crystal & case & functional & remark & Bader electron transfer from the defect to the electrode \\
\hline
an O vacancy in a stack of amorphous HfO2 between TiN(111) electrodes with 5.2 more O per nm² & 1.3 Å from the electrode's outer plane at interface 1, at a site bonded to 1 Hf + 3 Ti, 8.6×10¹³ per cm² & PBEsol & one site in one model; the defect moves or rebonds away from this site & 1.27 \\